DFT results

Calculations on an O atom (bonded to 2 In and 1 Ga; 2.52 Å from the defect) at interstitial H (charge -1; as a hydroxyl; nearest metals Ga at 2.3 Å, In at 2.4 Å, Ga at 2.6 Å, In at 2.6 Å and In at 3.4 Å) in amorphous In-Ga-O with In:Ga = 3:1 with r2SCAN (remark: such values missed their lab check; a learned potential made the glass; it may ionize in a larger cell; metals trap two of the electrons, and in HSE06 such forms are almost never as stable as charge +1) yield a C_Q (e²qQ/h) of ¹⁷O of 5.72 MHz and an EFG tensor asymmetry of 0.29.

Calculations on an O atom (neighbours Ga at 1.85 Å (which has 4 O), In at 2.08 Å (5 O), In at 2.31 Å (5 O); 2.19 Å from the defect) at an O vacancy (charge +2; the missing O was bonded to 2 In and 2 Ga; nearest metals In at 2.1 Å, Ga at 2.2 Å, In at 2.2 Å, Ga at 2.5 Å and Ga at 3.7 Å) in amorphous In-Ga-O with In:Ga = 2:1 with LAK on r2SCAN geometries (remark: such values missed their lab check; a learned potential made the glass) yield a C_Q (e²qQ/h) of ¹⁷O of 5.18 MHz and an EFG tensor asymmetry of 0.77.

With LAK on r2SCAN geometries, we obtain for an O atom (bonded to 4 In; to 5 In without the defect; 3.68 Å from the defect) at an O vacancy holding one H (charge -1; as H on metal; the missing O was bonded to 3 In and 1 Ga; nearest metals Ga at 1.9 Å, In at 2.4 Å, In at 2.6 Å, In at 2.7 Å and In at 3.1 Å) in amorphous In-Ga-O with In:Ga = 1:1 (remark: such values missed their lab check; a learned potential made the glass; it may ionize in a larger cell; metals trap two of the electrons, and in HSE06 such forms are almost never as stable as charge +1; includes a lasting rearrangement of the glass) a C_Q (e²qQ/h) of ¹⁷O of 1.65 MHz.

With LAK on r2SCAN geometries, we obtain for an O atom (bonded to 2 Ga and 2 Zn; to 2 Ga and 1 Zn without the defect; 2.64 Å from the defect) at interstitial H (charge -1; as H on metal; nearest metals Ga at 1.6 Å, Ga at 2.5 Å, Zn at 2.6 Å, Ga at 2.9 Å and Ga at 3.1 Å) in amorphous Ga-Zn-O with Ga:Zn = 2:1 (remark: such values missed their lab check; a learned potential made the glass; usually not the lowest form at this charge) a C_Q (e²qQ/h) of ¹⁷O of 3.32 MHz.

Calculations on an O atom (bonded to 2 In and 2 Ga; 2.81 Å from the defect) at an O vacancy with one H 2.1 Å away (charge -1; as H on metal; the missing O was bonded to 1 In and 2 Ga; the metals nearest to the vacant site are Ga at 1.6 Å, Ga at 1.6 Å, In at 2.3 Å, Ga at 3.5 Å and Ga at 3.8 Å) in amorphous In-Ga-Zn-O (In:Ga:Zn = 2:3:1) with r2SCAN (remark: such values missed their lab check; a learned potential made the glass; metals trap two of the electrons, and in HSE06 such forms are almost never as stable as charge +1) yield a C_Q (e²qQ/h) of ¹⁷O of -3.74 MHz and an EFG tensor asymmetry of 0.81.

Calculations on an O atom (bonded to 3 Ga at 1.82 to 1.95 Å) in amorphous Ga2O3 (defect-free, quenched sample 5) with r2SCAN (remark: such values missed their lab check; a learned potential made the glass) yield a C_Q (e²qQ/h) of ¹⁷O of 6.53 MHz and an EFG tensor asymmetry of 0.30.

Calculations on an O atom (bonded to 3 In and 1 Ga; 3.18 Å from the defect) at an O vacancy (charge 0; the missing O was bonded to 2 Ga; nearest metals Ga at 1.6 Å, Ga at 1.7 Å, Ga at 2.6 Å, In at 3.3 Å and In at 3.5 Å) in amorphous In-Ga-O with In:Ga = 1:2 with HSE06 on r2SCAN geometries (remark: such values missed their lab check; a learned potential made the glass) yield a C_Q (e²qQ/h) of ¹⁷O of 1.55 MHz.

Calculations on an O atom (bonded to 3 In and 1 Ga; 3.32 Å from the defect) at an O vacancy holding one H (charge -1; as H on metal; the missing O was bonded to 4 In; nearest metals In at 1.7 Å, In at 1.9 Å, In at 2.6 Å, In at 2.6 Å and In at 4.0 Å) in amorphous In-Ga-Zn oxide (In:Ga:Zn = 10:1:1) with LAK on r2SCAN geometries (remark: such values missed their lab check; a learned potential made the glass; it may ionize in a larger cell; metals trap two of the electrons, and in HSE06 such forms are almost never as stable as charge +1) yield a C_Q (e²qQ/h) of ¹⁷O of 1.24 MHz.

With LAK on r2SCAN geometries, we obtain for an O atom (bonded to 4 Zn; 2.66 Å from the defect) at interstitial H (charge -1; as H on metal; nearest metals In at 1.8 Å, In at 2.1 Å, Zn at 2.2 Å, Zn at 2.4 Å and Zn at 3.2 Å) in amorphous In-Ga-Zn-O (In:Ga:Zn = 1:1:4) (remark: such values missed their lab check; a learned potential made the glass; usually not the lowest form at this charge) a C_Q (e²qQ/h) of ¹⁷O of 1.53 MHz.

Calculations on an O atom (bonded to 3 Ga; 3.33 Å from the defect) at interstitial H (charge -1; as a hydroxyl; nearest metals Ga at 2.4 Å, Zn at 2.5 Å, Zn at 2.5 Å, Ga at 2.6 Å and Ga at 2.7 Å) in amorphous Ga-Zn oxide (Ga:Zn = 5:1) with LAK on r2SCAN geometries (remark: such values missed their lab check; a learned potential made the glass; metals trap two of the electrons; includes a lasting rearrangement of the glass) yield a C_Q (e²qQ/h) of ¹⁷O of 6.14 MHz.

Calculations on an O atom (bonded to 4 In; 3.92 Å from the defect) at an O vacancy holding two H (charge +2; as one H on metal and a hydroxyl; the missing O was bonded to 3 In; nearest metals In at 2.0 Å, In at 2.3 Å, In at 2.7 Å, Zn at 2.8 Å and In at 3.5 Å) in amorphous In-Zn-O with In:Zn = 5:1 with r2SCAN (remark: such values missed their lab check; a learned potential made the glass) yield a C_Q (e²qQ/h) of ¹⁷O of 1.48 MHz and an EFG tensor asymmetry of 0.72.

With HSE06 on r2SCAN geometries, we obtain for an O atom (bonded to 2 In and 1 Ga; 3.10 Å from the defect) at an O vacancy holding two H (charge +2; as one H on metal and a hydroxyl; the missing O was bonded to 2 Ga and 1 Zn; nearest metals Ga at 1.8 Å, Ga at 1.9 Å, Zn at 2.6 Å, Zn at 3.2 Å and Ga at 3.4 Å) in amorphous In-Ga-Zn-O (In:Ga:Zn = 1:3:6) (remark: such values missed their lab check; a learned potential made the glass) a C_Q (e²qQ/h) of ¹⁷O of 4.06 MHz.

Calculations on an O atom (bonded to 1 Ga and 3 Zn; 3.18 Å from the defect) at an O vacancy (charge +2; the missing O was bonded to 3 In and 1 Zn; nearest metals In at 2.3 Å, In at 2.3 Å, In at 2.4 Å, Zn at 2.8 Å and Zn at 3.3 Å) in amorphous In-Ga-Zn-O (In:Ga:Zn = 2:1:3) with r2SCAN (remark: such values missed their lab check; a learned potential made the glass) yield a C_Q (e²qQ/h) of ¹⁷O of 2.91 MHz and an EFG tensor asymmetry of 0.59.

Calculations on an O atom (bonded to 2 Ga and 1 Zn; 3.35 Å from the defect) at interstitial H (charge -1; as a hydroxyl; nearest metals Ga at 2.6 Å, In at 2.7 Å, In at 2.8 Å, In at 3.0 Å and In at 3.4 Å) in amorphous In-Ga-Zn-O (In:Ga:Zn = 3:2:1) with r2SCAN (remark: such values missed their lab check; a learned potential made the glass; it may ionize in a larger cell; metals trap two of the electrons, and in HSE06 such forms are almost never as stable as charge +1) yield a C_Q (e²qQ/h) of ¹⁷O of 5.86 MHz and an EFG tensor asymmetry of 0.17.

Calculations on an O atom (bonded to 1 In and 2 Ga at 1.82 to 2.10 Å) in amorphous In-Ga-Zn oxide (In:Ga:Zn = 1:2:1) (defect-free, quenched sample 6) with r2SCAN (remark: such values missed their lab check; a learned potential made the glass) yield a C_Q (e²qQ/h) of ¹⁷O of 5.59 MHz and an EFG tensor asymmetry of 0.43.

Calculations on an O atom (bonded to 4 In; 3.00 Å from the defect) at interstitial H (charge -1; as H on metal; nearest metals Zn at 2.0 Å, In at 2.0 Å, Zn at 2.0 Å, Zn at 2.3 Å and Zn at 3.1 Å) in amorphous In-Zn oxide (In:Zn = 2:1) with HSE06 on r2SCAN geometries (remark: such values missed their lab check; a learned potential made the glass; it may ionize in a larger cell; usually not the lowest form at this charge) yield a C_Q (e²qQ/h) of ¹⁷O of 2.08 MHz.

With HSE06 on r2SCAN geometries, we obtain for an O atom (bonded to 3 Ga at 1.83 to 1.95 Å) in amorphous In-Ga-O with In:Ga = 1:5 (defect-free, quenched sample 5) (remark: such values missed their lab check; a learned potential made the glass) a C_Q (e²qQ/h) of ¹⁷O of 5.02 MHz.

With HSE06 on r2SCAN geometries, we obtain for an O atom (bonded to 4 In at 2.11 to 2.21 Å) in amorphous In-Ga-Zn-O (In:Ga:Zn = 5:1:3) (defect-free, quenched sample 5) (remark: such values missed their lab check; a learned potential made the glass) a C_Q (e²qQ/h) of ¹⁷O of 2.40 MHz.

Calculations on an O atom (bonded to 2 In and 1 Ga; 1.89 Å from the defect) at interstitial H (charge -1; as a hydroxyl; nearest metals Zn at 2.4 Å, In at 2.6 Å, Ga at 2.6 Å, In at 2.7 Å and In at 2.9 Å) in amorphous In-Ga-Zn-O (In:Ga:Zn = 3:1:1) with r2SCAN (remark: such values missed their lab check; a learned potential made the glass; metals trap two of the electrons, and in HSE06 such forms are almost never as stable as charge +1; includes a lasting rearrangement of the glass) yield a C_Q (e²qQ/h) of ¹⁷O of 5.60 MHz and an EFG tensor asymmetry of 0.43.

Calculations on an O atom (of a hydroxyl; neighbours Zn at 2.03 Å (which has 5 O), In at 2.23 Å (5 O); H at 0.977 Å; 0.98 Å from the defect) at two interstitial H from a split H2 (charge 0; as one H on metal and a hydroxyl; the metals nearest to either H are Zn at 1.6 Å, Zn at 1.7 Å, Zn at 2.5 Å, Zn at 2.5 Å and In at 2.7 Å) in amorphous In-Zn-O with In:Zn = 1:3 with r2SCAN (remark: such values missed their lab check; a learned potential made the glass; includes a lasting rearrangement of the glass) yield a C_Q (e²qQ/h) of ¹⁷O of -5.78 MHz and an EFG tensor asymmetry of 0.32.

Calculations on an O atom (bonded to 1 In and 2 Ga; 3.90 Å from the defect) at an O vacancy holding one H (charge -1; as H on metal; the missing O was bonded to 2 In, 1 Ga and 1 Zn; nearest metals In at 1.7 Å, Ga at 2.0 Å, In at 2.4 Å, Zn at 2.7 Å and Zn at 3.4 Å) in amorphous InGaZnO4 of low density (4.75 g/cm³) with HSE06 on r2SCAN geometries (remark: such values missed their lab check; a learned potential made the glass; it may ionize in a larger cell; metals trap two of the electrons, and in HSE06 such forms are almost never as stable as charge +1) yield a C_Q (e²qQ/h) of ¹⁷O of 5.07 MHz.

Calculations on an O atom (bonded to 4 Zn; 2.88 Å from the defect) at an O vacancy with one H 4.0 Å away (charge -1; as H on metal; the missing O was bonded to 4 Zn; the metals nearest to the vacant site are In at 1.9 Å, Zn at 2.0 Å, Zn at 2.0 Å, Zn at 2.0 Å and In at 3.2 Å) in amorphous In-Zn oxide (In:Zn = 1:5) with LAK on r2SCAN geometries (remark: such values missed their lab check; a learned potential made the glass; it may ionize in a larger cell; metals trap two of the electrons, and in HSE06 such forms are almost never as stable as charge +1) yield a C_Q (e²qQ/h) of ¹⁷O of -1.57 MHz.

With r2SCAN, we obtain for an O atom (bonded to 3 In and 1 Ga at 1.88 to 2.63 Å) in amorphous In-Ga-Zn-O (In:Ga:Zn = 4:1:1) (defect-free, quenched sample 5) (remark: such values missed their lab check; a learned potential made the glass) a C_Q (e²qQ/h) of ¹⁷O of 4.39 MHz and an EFG tensor asymmetry of 0.68.

With HSE06 on r2SCAN geometries, we obtain for an O atom (bonded to 2 In, 1 Ga and 1 Zn at 1.87 to 2.36 Å) in amorphous In-Ga-Zn-O (In:Ga:Zn = 2:1:1) (defect-free, quenched sample 8) (remark: such values missed their lab check; a learned potential made the glass) a C_Q (e²qQ/h) of ¹⁷O of -2.50 MHz.

With LAK on r2SCAN geometries, we obtain for an O atom (bonded to 2 Ga and 1 Zn; 3.38 Å from the defect) at interstitial H (charge -1; as H on metal; nearest metals Zn at 1.7 Å, Zn at 1.7 Å, Zn at 2.8 Å, Zn at 3.1 Å and Ga at 3.2 Å) in amorphous Ga-Zn-O with Ga:Zn = 1:1 (remark: such values missed their lab check; a learned potential made the glass; usually not the lowest form at this charge) a C_Q (e²qQ/h) of ¹⁷O of 5.10 MHz.

Calculations on an O atom (bonded to 1 In, 1 Ga and 1 Zn; to 1 In, 1 Ga and 2 Zn without the defect; 2.94 Å from the defect) at an O vacancy holding one H (charge -1; as H on metal; the missing O was bonded to 2 Ga and 1 Zn; nearest metals Ga at 1.6 Å, Zn at 1.7 Å, Ga at 1.9 Å, Ga at 2.9 Å and Zn at 3.4 Å) in amorphous In-Ga-Zn-O (In:Ga:Zn = 1:3:2) with LAK on r2SCAN geometries (remark: such values missed their lab check; a learned potential made the glass; it may ionize in a larger cell; metals trap two of the electrons, and in HSE06 such forms are almost never as stable as charge +1) yield a C_Q (e²qQ/h) of ¹⁷O of 5.35 MHz.

With r2SCAN, we obtain for an O atom (bonded to 1 In and 3 Zn; 3.00 Å from the defect) at an O vacancy (charge +2; the missing O was bonded to 2 In and 2 Zn; nearest metals Zn at 2.3 Å, In at 2.3 Å, In at 2.3 Å, Zn at 2.8 Å and Zn at 3.2 Å) in amorphous In-Ga-Zn oxide (In:Ga:Zn = 1:1:2) (remark: such values missed their lab check; a learned potential made the glass) a C_Q (e²qQ/h) of ¹⁷O of 1.00 MHz and an EFG tensor asymmetry of 0.78.

Calculations on an O atom (bonded to 4 Zn; 3.05 Å from the defect) at an O vacancy holding one H (charge +1; as H on metal; the missing O was bonded to 1 Ga and 3 Zn; nearest metals Zn at 1.9 Å, Ga at 2.0 Å, Zn at 2.0 Å, Zn at 2.4 Å and Zn at 3.1 Å) in amorphous Ga-Zn oxide (Ga:Zn = 1:5) with LAK on r2SCAN geometries (remark: such values missed their lab check; a learned potential made the glass) yield a C_Q (e²qQ/h) of ¹⁷O of -1.74 MHz.

Calculations on an O atom (bonded to 4 In at 2.17 to 2.32 Å) in a-In2O3 (defect-free, quenched sample 5) with r2SCAN (remark: such values missed their lab check; a learned potential made the glass) yield a C_Q (e²qQ/h) of ¹⁷O of 1.88 MHz and an EFG tensor asymmetry of 0.55.

Calculations on an O atom (bonded to 2 In and 1 Zn; 3.14 Å from the defect) at interstitial H (charge -1; as a hydroxyl; nearest metals Zn at 2.6 Å, Zn at 2.6 Å, In at 2.7 Å, In at 2.7 Å and Zn at 3.0 Å) in amorphous In-Zn-O with In:Zn = 1:1 with LAK on r2SCAN geometries (remark: such values missed their lab check; a learned potential made the glass; it may ionize in a larger cell; metals trap two of the electrons, and in HSE06 such forms are almost never as stable as charge +1; includes a lasting rearrangement of the glass) yield a C_Q (e²qQ/h) of ¹⁷O of 4.86 MHz.

With LAK on r2SCAN geometries, we obtain for an O atom (neighbours Ga at 1.81 Å (which has 4 O), Ga at 1.82 Å (4 O), Zn at 2.01 Å (4 O); 3.4 Å from the defect) at an O vacancy holding one H (charge +1; as H on metal; the missing O was bonded to 1 Ga and 3 Zn; nearest metals Zn at 1.8 Å, Zn at 1.9 Å, Zn at 2.8 Å, Ga at 3.0 Å and Zn at 3.2 Å) in amorphous Ga-Zn oxide (Ga:Zn = 1:2) (remark: such values missed their lab check; a learned potential made the glass; includes a lasting rearrangement of the glass) a C_Q (e²qQ/h) of ¹⁷O of 4.35 MHz and an EFG tensor asymmetry of 0.79.